At the DFT (r2SCAN) level, cleavage through a sheet of Y on Al sites in the (10-10) plane of AlN (space group P63mc) (wurtzite structure, 1.62 Y per nm² or 1 per 4 primitive cells of the plane, neutral cell, cut between atomic planes 1.79 Å apart, with Al and N outermost on both sides) (remark: not checked against measurements) shows a change in work of separation per Y solute atom vs. the undoped crystal, without surface relaxation of -1.39 eV, a maximum traction under rigid separation of 41.5 GPa and a relative change in cohesive strength (peak traction) vs. the pure crystal of -6.7 %.
According to r²SCAN+rVV10 on r²SCAN geometries, decohesion at a (111) layer of yttrium atoms substituting for aluminum in Al (space group Fm-3m) (yttrium sheet concentration 3.63/nm², equivalent to 1 in every 4 primitive planar cells, neutral supercell, split at an interlayer distance of 2.30 Å) (remark: not checked against measurements) has a change in work of separation per Y solute atom vs. the undoped crystal, without surface relaxation of -0.09 eV, a σ_max of the rigid traction–separation curve (estimated at the r²SCAN peak position) of 12.9 GPa and a relative change in maximum cleavage stress with respect to the pristine crystal, estimated at the separation where the r²SCAN traction peaks of -7.6 %.
According to RPBE on rescaled PBEsol geometries, decohesion at a (0001) layer of yttrium atoms substituting for cobalt in Co (space group P6_3/mmc) (yttrium sheet concentration 4.78/nm², equivalent to 1 in every 4 primitive planar cells, neutral supercell, split at an interlayer distance of 1.98 Å) (remark: not checked against measurements) has a change in work of separation per Y solute atom vs. the undoped crystal, without surface relaxation of -0.82 eV, a rigid-block cohesive strength estimated at the separation of maximum traction in PBEsol of 23.1 GPa and a relative change in peak traction with respect to the pure crystal, estimated at the PBEsol peak opening of -20.3 %.